HISS predicts that V₅Ru (Cmmm, No. 65) has an electronic density of states near the Fermi level (within about 0.4 eV) of 0.601 states/eV per atom.
optB88-vdW predicts that In₈TeSeS₂ (Pmm2, No. 25) ((1,1) superlattice) (remark: doubtful) has an electronic density of states near the Fermi level (within about 0.4 eV) of 0.280 states/eV per atom.
r2SCAN meta-GGA gives Au₄In₄SnBi (P3m1, No. 156) ((1,1) superlattice) (remark: doubtful: differences from other cells or methods may come from unequal k-meshes, smearings or other settings) an electronic density of states near the Fermi level (within about 0.4 eV) of 0.418 states/eV per atom.
r2SCAN+rVV10 predicts that Ta₂NiRh (P2/m, No. 10) ((2,2) superlattice) has an electronic density of states near the Fermi level (within about 0.4 eV) of 0.870 states/eV per atom.
r2SCAN+D3(BJ)-ATM gives W₂Pd₄CdAu (R-3m, No. 166) ((1,1) superlattice) an electronic density of states near the Fermi level (within about 0.4 eV) of 0.703 states/eV per atom.
DFT-LDA predicts that ZrNbAl (P4/nmm) has an electronic density of states near the Fermi level (within about 0.4 eV) of 0.896 states/eV per atom.
r2SCAN+SOC gives Ta3Sb (Pm-3n) an electronic density of states near the Fermi level (within about 0.4 eV) of 0.452 states/eV per atom.
rMS-RPBEl gives LaScPd₂In₂ (P-3m1, No. 164) an electronic density of states near the Fermi level (within about 0.4 eV) of 0.663 states/eV per atom.